DFT results

r²SCAN+SOC gives MoReS<sub>4</sub> (Pm) (remark: doubtful: it includes the strain energy of another functional's geometry) a formation energy of -0.7 eV/atom. r²SCAN gives a neutral vanadium antisite on the nickel site in MoPt2-type VNi<sub>2</sub> (27-site supercell) a mean radial shift ⟨Δr⟩ of the defect's first neighbours (negative if inward) of 0.012 Å and a largest displacement of a host atom of 0.157 Å. LDA (VWN) gives a sheet of WMoTe4 (Pm) (1 layer) a computed energy gap of 0.0 eV. GGA-PBEsol predicts that rutile HfO<sub>2</sub> (0 0 1) (t<sub>film</sub> = 8.0 Å) has an ionization potential (IP) of 5.2 eV.